Computed values

gas-phase reaction MoCl5 + cyclo[NHSiH2NHSiH2] → Mo(NHSiH2NHSiH2Cl)Cl4, second reactant: a molecular model of a silazane ring of two Si; surface modeled: silicon nitride
functional: ωB97X-D3(BJ)
remark: a structure keeps a stray imaginary mode
Δ‡S at 298 K and 1 bar (doublet PES, referenced to separated reactants): -199.1 J/(mol K)
zero-point vibrational energy contribution to the enthalpy of activation from separated reactants along the doublet path: 9.8 kJ mol⁻¹

gaseous LuCl, name: lutetium monochloride
functional: CCSD(T)//ωB97X-D3(BJ)
remark: not checked against measurements; includes a large, rough spin-orbit shift; more diffuse functions might bind the anion more
adiabatic electron affinity: 0.38 eV
vertical detachment energy of the anion: 0.38 eV

monoclinic (P21/c) HfO2 with Sb on 18.8% of the cation sites and compensating vacancies on 4.69% of the O sites, stress-free, one quasi-random Hf26Sb6O61 cell
functional: PBEsol
remark: not checked against measurements
orientationally averaged ε∞: 5.32

amorphous InGaZnO4 (cooled at 270 K/ps), Zn atom (bonded to 5 O; to 4 O without the defect; 2.72 Å from the defect) at an O vacancy holding two H (charge +2; as one H on metal and a hydroxyl; the missing O was bonded to 2 In, 1 Ga and 1 Zn; nearest metals Ga at 1.7 Å, Zn at 2.2 Å, In at 2.3 Å, In at 2.3 Å and In at 3.7 Å)
functional: r²SCAN
remark: not checked against measurements; a learned potential made the glass; without the cell's charged background, about 0.2 eV higher per unit of positive charge; with the core hole its sign may differ
initial-state chemical shift of the Zn 1s binding energy from its mean in the defect-free film: -0.39 eV
initial-state contribution to the Zn 1s binding energy shift, referenced to the same atom with no defect present: -0.15 eV